DFT results

At the PET-OMat-S (machine-learned potential) level, Al1 Ir1 Zr1 [No. 194] shows a lowest Γ-point phonon frequency excluding acoustic modes (imaginary reported as negative) of -112.0 cm-1. At the vdW-DF-C09 level, Ba3Sr3SSe3Te2 [Cm] (remark: doubtful) shows a conduction-band effective mass of 0.37 m₀. According to AFQMC, ordered In<sub>0.5</sub>Al<sub>0.5</sub>BN<sub>2</sub> [No. 121] has an E<sub>coh</sub> of 5.253 eV/atom. At the MACE-MPA-0 (machine-learned potential) level, Co1 Fe1 Rh1 Si1 [No. 216] shows a lowest Γ-point phonon frequency excluding acoustic modes (imaginary reported as negative) of 189.0 cm-1.